Calculated properties

Formula	Case	Method	Remark	d_TS(N–H), reacting atoms [Å]	d_TS(O–H), reacting atoms [Å]
amorphous HfO2 with 6.7 OH per nm²	reaction Hf(NMe2)4 → HfC8H24N4(H)* (in which the surface's O-H bond parts, with what it took from the surface in brackets; Hf(NMe2)4 = tetrakis(dimethylamido)hafnium) at a full inhibitor layer of butyl(dimethylamino)dimethylsilane (bound by SiMe2(nBu)(NMe2) + H* → SiC6H15* + C2H7N; 2.5 per nm²), less one molecule per cell,, 1.19 nm² cell	r2SCAN+rVV10	one patch of a glass that a learned potential made	1.43	1.11